Calculated properties

Q: What does DFT (LDA) give for monoclinic Bi2ScSeS3Cl in Cm, #8 (remark: doubtful: it includes the strain energy of another functional's geometry)?
A: The mixing enthalpy with respect to C2/m ScBi2S4Cl and C2/m ScBi2Se4Cl is -0.758 meV atom⁻¹.